{"compound": "Cs2PbO2", "space_group": "P-1", "system": "K substituting for Cs (site 3 of 4), 1 in 16", "method": "WC", "remark": "doubtful: it includes the strain energy of another functional's geometry", "substitution energy E_sub [eV]": 0.18}